Calculated properties

[HSEsol] WS2O (P6/mmm): calculated electronic band gap = 0.00 eV
[GGA-PBEsol] CsNiBr3 (P63/mmc), (11-20) surface, 7.4 Å film: surface energy = 0.15 J m-2
[r²SCAN] WO3 (P-421m), Ir substituting for W, 1 in 8: substitution energy = 7.76 eV
[HSE06@PBE] aluminum arsenide (110), slab thickness = 8.0 Å: E_vac − E_VBM = 5.78 eV; vs observed: AlAs (F-43m): ionisation energy 6 eV
[HSE12] Si2Te2I (P-1) (remark: doubtful: the cells may differ in a second way, such as a distortion that only some of them made, so their differences needn't come from the stated change): calculated direct gap Eg,dir = 2.748 eV
[r²SCAN] Ti2Zr2Se7Te (Pm): electronic DOS in a window of about ±0.4 eV centered on the Fermi energy = 0.243 states/eV per atom
[r²SCAN+rVV10] RhW (110) (P4/mmm), slab thickness = 7.7 Å: calculated electronic band gap = 0.00 eV; vs observed: bulk RhW (phase not stated): band gap 0 eV (a metal, no gap)
[HSE] AgNi2IrO6 (R3) (remark: doubtful): max. atomic spin moment ms = 1.611 μB
[r²SCAN+SOC] CuSc2Si3 (Fmmm), point defect Zn_Cu, 1 out of 6: substitution energy = 0.66 eV
[SevenNet-0 (machine-learned potential)] FeRuP4 (P2/m): minimum optical phonon frequency ω_min at the Γ point (imaginary modes negative) = 66.88 cm^-1
[GGA-PBEsol] RbK3Na2As2 (P3m1): formation energy = -0.36 eV per atom
[r²SCAN] Cs2HgF4 (I4/mmm): formation energy = -2.42 eV per atom
[TM] Ga2NiZr6 (P-62m), neutral point defect Ga_i, supercell of 27 atoms: electronic DOS in a window of about ±0.4 eV centered on the Fermi energy = 0.961 states/eV per atom
[GGA-PBEsol] Sn3Se3S, neutral point defect Se_Sn (next to 2 S and 2 Se) in a sheet, supercell of 28 atoms (remark: doubtful): E_vac − E_VBM = 5.03 eV
[optPBE-vdW] VPd5 (Cmmm): net magnetization = 0.15 μB per atom
[GGA-PBEsol] Ni8Pt2Fe (100) (C2/m), slab thickness = 6.2 Å: surface energy = 2.60 J m-2